DFT results

rhombohedral GeSb₂Se₄ [R3̄m], holes; HSE06 + spin-orbit coupling; Seebeck coefficient at 900 K (doping 1e+18 per cm³): 79 μV/K; Seebeck coefficient at 900 K (doping 1e+19 per cm³): 313 μV/K; Seebeck coefficient at 900 K (doping 1e+20 per cm³): 234 μV/K; Seebeck coefficient at 900 K (doping 1e+21 per cm³): 103 μV/K